Calculated properties

[ωB97M-V//r²SCAN+rVV10] amorphous HfO2 film surface with an areal OH density of 6.7/nm², inhibitor layer of butylamine (bound by BuNH2 + OH* → C4H10N* + H2O), 1.19 nm² cell (remark: r2SCAN+rVV10 missed its lab check on layers' densities and losses; one patch of a glass that a learned potential made): stepwise reaction energy per added molecule for a coverage increase from 0 to 0.8 molecules/nm² = 0.29 eV, stepwise reaction energy per added molecule for a coverage increase from 0.8 to 1.7 molecules/nm² = 0.32 eV, stepwise reaction energy per added molecule for a coverage increase from 1.7 to 2.5 molecules/nm² = 0.22 eV, stepwise reaction energy per added molecule for a coverage increase from 2.5 to 3.3 molecules/nm² = 0.36 eV